[r2SCAN+rVV10//rev-vdW-DF2] SiBrCH3* → SiCH3* + Br* on C49 TiSi2(021) (Si-terminated, a < c < b setting) (remark: not checked against measurements): ΔE_rxn (species adsorbed separately) = -0.74 eV
[RPBE//rev-vdW-DF2] MoO2Cl2 + Al → MoO2Cl + AlCl reaction with all species adsorbed on Mo(321) (remark: this method puts whole depositions too far uphill): ΔE_rxn (species adsorbed separately) = -0.23 eV